[DFT (r2SCAN)] CaLaAu4 in Imm2: cell length a = 4.663 Å, unit-cell edge length b = 7.198 Å, unit cell dimension c = 8.290 Å, theoretical density = 11.54 g/cm^3, ⟨dNN⟩ = 2.909 Å
[DFT (r2SCAN)] ZnBiInS4 in Imma: cell length a = 7.667 Å, unit-cell edge length b = 7.770 Å, unit cell dimension c = 10.94 Å, theoretical density = 5.273 g/cm^3, ⟨dNN⟩ = 2.476 Å